Simulation summary

* H₂O* → OH* + H* on Mo(321) precovered with 7.2 Br/nm², 1.11 nm² cell: harmonic transition-state theory on rev-vdW-DF2 (remark: this method missed its lab check on clean surfaces' barriers; any barrier to entering the layer is left out) log10 of the probability of reaction per impinging gas molecule at 300 °C, provided the layer does not block it -0.8
* HCHO* → CH₂* + O* on Ru(0001) precovered with 5.9 Cl/nm², 1.02 nm² cell: harmonic transition-state theory on rev-vdW-DF2 (remark: this method missed its lab check on clean surfaces' barriers; any barrier to entering the layer is left out) log10 of the probability of reaction per impinging gas molecule at 300 °C, provided the layer does not block it -5.4
* the reaction Ir(hfac)(CO)2* → Ir(CO)2* + hfac* on Ir(211) precovered with 7.7 NH per nm², 1.82 nm² cell, hfac: hexafluoroacetylacetonate: harmonic transition-state theory on rev-vdW-DF2 (remark: this method missed its lab check on clean surfaces' barriers; the barrier may be far too high, as the path may not begin at the reactant's lowest pose; DFT didn't follow the whole path; may be too fast, as any rise to the separated fragments isn't counted) log10 of the probability of reaction per impinging gas molecule at 300 °C, provided the layer does not block it 0.0
* RhCl(CO)₂* → Rh(CO)₂* + Cl* on Rh(211) precovered with 7.5 O/nm², 1.07 nm² cell: harmonic transition-state theory on optB88-vdW//rev-vdW-DF2 (remark: the same calculation in rev-vdW-DF2 missed its lab check on clean surfaces' barriers; the barrier may be too high, as the path starts above the reactants' lowest state; the layer rearranges into a higher form than its reference, and a lower one may exist; may be too fast, as any rise to the separated fragments isn't counted) log10 of the probability of reaction per impinging gas molecule at 300 °C, provided the layer does not block it 0.0